DFT results

r²SCAN+U predicts that CuFeAlO<sub>4</sub> (P4<sub>1</sub>22, No. 91) has a m(Cu) of -0.71 μB and a m(Fe) of 3.98 μB.
r2SCAN gives tricobalt boride (Co<sub>3</sub>B) (I-4, No. 82) a m(B) of -0.10 μB.
r2SCAN gives MgFeRh<sub>4</sub>Ga<sub>2</sub> (P4/mmm, No. 123) a m(Fe) of 3.40 μB and a m(Rh) of 0.33 μB.
r²SCAN+rVV10 predicts that K3Pb2US6 (C2/m) has a m(U) of 1.21 μB.
r²SCAN+rVV10 predicts that C<sub>10</sub>H<sub>30</sub>N<sub>4</sub>NiO<sub>6</sub> (P-1, No. 2) has a m(Ni) of 1.63 μB.
r²SCAN+rVV10 gives K<sub>3</sub>Gd(C<sub>2</sub>O<sub>4</sub>)<sub>3</sub>·3H<sub>2</sub>O (P-1, No. 2) a m(Gd) of 6.90 μB.
r2SCAN gives PbGaNpO<sub>5</sub> (C2/c, No. 15) a m(Np) of 1.78 μB.
r2SCAN predicts that La5Zn2Sb (I4/mcm) has a m(Zn) of 0.06 μB.
r²SCAN+U gives Cs2Cu3CoF12 (C2/m) a m(Co) of 3.02 μB.
r²SCAN+U gives Rb<sub>2</sub>NaNpBr<sub>6</sub> (P2<sub>1</sub>/c, No. 14) a m(Np) of 3.77 μB.
r2SCAN gives Fe<sub>4</sub>Zn<sub>5</sub> (I4/mmm, No. 139) a m(Fe) of 2.80 μB.
r2SCAN gives Mn3NiIr12 (P4/mmm) a m(Ni) of -0.95 μB.
r²SCAN+rVV10 predicts that Tl3Bi2MnSe6 (C2/m) has a m(Mn) of 4.15 μB.
r2SCAN predicts that CeCm<sub>2</sub>O<sub>6</sub> (P-3m1, No. 164) has a m(Ce) of 0.05 μB and a magnetic moment per Cm site of 5.90 μB.
r2SCAN predicts that EuAl<sub>2</sub>Ge<sub>2</sub> (P-3m1, No. 164) has a m(Eu) of 6.79 μB.
r²SCAN+U predicts that Tl<sub>2</sub>SrNpF<sub>8</sub> (Pmmm, No. 47) has a m(Np) of 2.61 μB.